First-principles data

Calculations on ordered CdS0.25Se0.75 (Pmn21) (pressure: 1.5 GPa) with PET-OMAD-S (machine-learned potential) yield a lowest optical phonon at the zone centre (negative if imaginary) of 28.29 cm⁻¹.

With PBEsol, we obtain for SrCd3O4 (Pm-3m) a lowest optical phonon at the zone centre (negative if imaginary) of 93.91 cm⁻¹.

Calculations on NiZnAl (Imma) with PET-OMat-S (machine-learned potential) yield a lowest optical phonon at the zone centre (negative if imaginary) of 118.9 cm⁻¹.

With PBEsol, we obtain for MoNi3 (P63/mmc) a lowest optical phonon at the zone centre (negative if imaginary) of 130.8 cm⁻¹, a resistivity from phonons at 300 K (in the basal plane) of 22.43 μΩ cm, a resistivity from phonons at 300 K (along c) of 86.17 μΩ cm, an electron-phonon coupling constant λ of 0.418 and an electrons' mean free path at 300 K of 4.339 nm.

With PET-OMAD-S (machine-learned potential), we obtain for CuAlTe2 (R3m) a lowest optical phonon at the zone centre (negative if imaginary) of 37.99 cm⁻¹.

With PBEsol, we obtain for Al5P2AsBi2 (I-4m2) a lowest optical phonon at the zone centre (negative if imaginary) of 29.64 cm⁻¹.

Calculations on Be2Si2Bi3Sb (C2) with PBEsol yield a lowest optical phonon at the zone centre (negative if imaginary) of 53.93 cm⁻¹.

Calculations on CdRhF6 (R-3) with r2SCAN yield a lowest optical phonon at the zone centre (negative if imaginary) of 118.2 cm⁻¹.

With r2SCAN, we obtain for magnetite (Fe3O4) (uniaxially strained by +3% along [001]) a lowest optical phonon at the zone centre (negative if imaginary) of 129.9 cm⁻¹.

With MACE-MPA-0 (machine-learned potential), we obtain for BaAl2SiSe6 (P1) a lowest optical phonon at the zone centre (negative if imaginary) of 40.80 cm⁻¹.

Calculations on In4AlP2As3 (R3m) with r2SCAN yield a lowest optical phonon at the zone centre (negative if imaginary) of 35.30 cm⁻¹, a mean lattice thermal conductivity at 300 K of 21.93 W/(m K), a lattice thermal conductivity across the c axis at 300 K of 24.91 W/(m K) and a mean lattice thermal conductivity at 300 K with a single isotope of each element of 21.98 W/(m K).

Calculations on YRu2Sb2 (I4/mmm) with PBEsol yield a lowest optical phonon at the zone centre (negative if imaginary) of 80.77 cm⁻¹.

Calculations on SnIrF6 (R-3) (lattice fixed to that of PbIrF6) with r2SCAN yield a lowest optical phonon at the zone centre (negative if imaginary) of -389.1 cm⁻¹.

Calculations on MgHfAu2 (Fm-3m) (on the lattice of MgHfPd2) with r2SCAN yield a lowest optical phonon at the zone centre (negative if imaginary) of 85.82 cm⁻¹.

With vdW-DF2, we obtain for RbAgF2 (R-3m) a lowest optical phonon at the zone centre (negative if imaginary) of 69.99 cm⁻¹.

Calculations on GaSeH (P1) with rVV10 yield a lowest optical phonon at the zone centre (negative if imaginary) of 53.89 cm⁻¹.